DFT results

gas-phase abstraction SiH(N(CH3)2)3 + Br → Si(N(CH3)2)3 + HBr; collision-limit rate theory on PBE0-D3(BJ)//ωB97X-D3(BJ) (remark: no saddle was found, and the real rate may be far lower); log10 of an upper bound on the rate constant in cm³ molecule⁻¹ s⁻¹ (100 °C, high-pressure limit) -9.9; log10 of an upper bound on the rate constant in cm³ molecule⁻¹ s⁻¹ (200 °C, high-pressure limit) -9.6; log10 of an upper bound on the rate constant in cm³ molecule⁻¹ s⁻¹ (300 °C, high-pressure limit) -9.5; log10 of an upper bound on the rate constant in cm³ molecule⁻¹ s⁻¹ (400 °C, high-pressure limit) -9.4
homogeneous gas-phase abstraction Ru(C4H6)(C6H5C2H5) + Br → Ru(cyclo[C(CH₂CH₂)CHCHCHCHCH])(CH₂CHCHCH₂) + HBr, PhEt: ethylbenzene; collision-limit rate theory on r2SCAN-D4//ωB97X-D3(BJ) (remark: not checked against measurements; no saddle was found, and the real rate may be far lower; the pair may be trapped as a complex); log10 of an upper bound on the rate constant in cm³ molecule⁻¹ s⁻¹ (100 °C, high-pressure limit) -13.2; log10 of an upper bound on the rate constant in cm³ molecule⁻¹ s⁻¹ (200 °C, high-pressure limit) -12.0; log10 of an upper bound on the rate constant in cm³ molecule⁻¹ s⁻¹ (300 °C, high-pressure limit) -11.2; log10 of an upper bound on the rate constant in cm³ molecule⁻¹ s⁻¹ (400 °C, high-pressure limit) -10.6
bimolecular oxidative-addition reaction between RhCl(CO)₂(g) and SiHCl₃(g) producing RhH(SiCl₃)Cl(CO)₂(g); collision-limit rate theory on r2SCAN-D4//ωB97X-D3(BJ) (remark: the same calculation in ωB97M-V missed its lab check on rates; no saddle was found, and the real rate may be far lower; may be far slower at low pressure); log10 of an upper bound on the rate constant in cm³ molecule⁻¹ s⁻¹ (100 °C, high-pressure limit) -9.6; log10 of an upper bound on the rate constant in cm³ molecule⁻¹ s⁻¹ (200 °C, high-pressure limit) -9.6; log10 of an upper bound on the rate constant in cm³ molecule⁻¹ s⁻¹ (300 °C, high-pressure limit) -9.5; log10 of an upper bound on the rate constant in cm³ molecule⁻¹ s⁻¹ (400 °C, high-pressure limit) -9.5
ligand redistribution TiH₃Br(g) + BH₃(g) → TiH₄(g) + BH₂Br(g); collision-limit rate theory on r2SCAN-D4//ωB97X-D3(BJ) (remark: not checked against measurements; no saddle was found, and the real rate may be far lower; the pair may be trapped as a complex); log10 of an upper bound on the rate constant in cm³ molecule⁻¹ s⁻¹ (100 °C, high-pressure limit) -27.5; log10 of an upper bound on the rate constant in cm³ molecule⁻¹ s⁻¹ (200 °C, high-pressure limit) -23.6; log10 of an upper bound on the rate constant in cm³ molecule⁻¹ s⁻¹ (300 °C, high-pressure limit) -21.1; log10 of an upper bound on the rate constant in cm³ molecule⁻¹ s⁻¹ (400 °C, high-pressure limit) -19.3
the gas-phase protolysis VCl4 + HCOOH → V(HCOO)Cl3 + HCl; collision-limit rate theory on PW6B95-D3(BJ)//ωB97X-D3(BJ) (remark: the same calculation in ωB97M-V missed its lab check on rates; no saddle was found, and the real rate may be far lower; a second search found a slower path, over a saddle); log10 of an upper bound on the rate constant in cm³ molecule⁻¹ s⁻¹ (100 °C, high-pressure limit) -13.1; log10 of an upper bound on the rate constant in cm³ molecule⁻¹ s⁻¹ (200 °C, high-pressure limit) -12.4; log10 of an upper bound on the rate constant in cm³ molecule⁻¹ s⁻¹ (300 °C, high-pressure limit) -11.9; log10 of an upper bound on the rate constant in cm³ molecule⁻¹ s⁻¹ (400 °C, high-pressure limit) -11.6
homogeneous gas reaction SiH(CH₃)₃ + Br → Si(CH₃)₃ + HBr (abstraction by Br); collision-limit rate theory on ωB97M-V//ωB97X-D3(BJ) (remark: no saddle was found, and the real rate may be far lower); log10 of an upper bound on the rate constant in cm³ molecule⁻¹ s⁻¹ (100 °C, high-pressure limit) -13.7; log10 of an upper bound on the rate constant in cm³ molecule⁻¹ s⁻¹ (200 °C, high-pressure limit) -12.5; log10 of an upper bound on the rate constant in cm³ molecule⁻¹ s⁻¹ (300 °C, high-pressure limit) -11.6; log10 of an upper bound on the rate constant in cm³ molecule⁻¹ s⁻¹ (400 °C, high-pressure limit) -11.0
the gas-phase protolysis TiH2Cl2 + H2 → TiH3Cl + HCl; collision-limit rate theory on r2SCAN-D4//ωB97X-D3(BJ) (remark: the same calculation in ωB97M-V missed its lab check on rates; no saddle was found, and the real rate may be far lower); log10 of an upper bound on the rate constant in cm³ molecule⁻¹ s⁻¹ (100 °C, high-pressure limit) -37.7; log10 of an upper bound on the rate constant in cm³ molecule⁻¹ s⁻¹ (200 °C, high-pressure limit) -31.5; log10 of an upper bound on the rate constant in cm³ molecule⁻¹ s⁻¹ (300 °C, high-pressure limit) -27.4; log10 of an upper bound on the rate constant in cm³ molecule⁻¹ s⁻¹ (400 °C, high-pressure limit) -24.6
gas-phase protolysis Cu(P(CH3)3)(acac) + HCOOH → Cu(P(CH3)3)(HCOO) + Hacac, Hacac: acetylacetone (enol), acac: acetylacetonate; collision-limit rate theory on r2SCAN-D4//ωB97X-D3(BJ) (remark: the same calculation in ωB97M-V missed its lab check on rates; no saddle was found, and the real rate may be far lower); log10 of an upper bound on the rate constant in cm³ molecule⁻¹ s⁻¹ (100 °C, high-pressure limit) -10.2; log10 of an upper bound on the rate constant in cm³ molecule⁻¹ s⁻¹ (200 °C, high-pressure limit) -9.9; log10 of an upper bound on the rate constant in cm³ molecule⁻¹ s⁻¹ (300 °C, high-pressure limit) -9.7; log10 of an upper bound on the rate constant in cm³ molecule⁻¹ s⁻¹ (400 °C, high-pressure limit) -9.6